Calculated properties

Calculations on S (P42/mnm, no. 136) (at a pressure of 4 GPa) with MVS (remark: doubtful) yield a density of states N(E) averaged over approximately EF ± 0.2 eV of 0.515 states/eV per atom and a mean Fermi speed of 5.327 10⁵ m/s. With DFT-r2SCAN, we obtain for LaYNi4Ga2 (P-6m2) (+3.6% biaxial strain in the (0001) plane) a density of states N(E) averaged over approximately EF ± 0.2 eV of 0.579 states/eV per atom, a strain energy of 26.36 meV/atom and a mean in-plane stress (negative in compression) of 6.826 GPa. Calculations on CrMn3Ni2 (Amm2, no. 38) ((001) plane strained biaxially by +1.6%) with DFT-PBEsol yield a density of states N(E) averaged over approximately EF ± 0.2 eV of 1.388 states/eV per atom, a strain energy of 7.569 meV/atom and a mean in-plane stress (negative in compression) of 6.997 GPa. With MS-PBEl, we obtain for CrPd2Zn6 (C2/m) (on the lattice of CrPd2Au6) a density of states N(E) averaged over approximately EF ± 0.2 eV of 0.367 states/eV per atom, a degree of spin polarisation around EF of 9.48 % and a maximum local spin moment of 3.782 μB.